{"compound": "Fe3Ni2", "space_group": "C2/m, No. 12", "method": "optB86b-vdW", "remark": "doubtful: it includes the strain energy of another functional's geometry", "formation energy [eV per atom]": 0.03}
{"compound": "LaPdIn2", "space_group": "Fm-3m, No. 225", "method": "MS2", "remark": "doubtful: it includes the strain energy of another functional's geometry", "formation energy [eV per atom]": -0.49}
{"compound": "SnGeSi", "space_group": "Imm2", "method": "vdW-DF-cx", "formation energy [eV per atom]": 0.24}
{"compound": "CaLi2AlS4", "space_group": "I-42m, No. 121", "method": "HSE06", "remark": "doubtful: it includes the strain energy of another functional's geometry", "formation energy [eV per atom]": -1.32}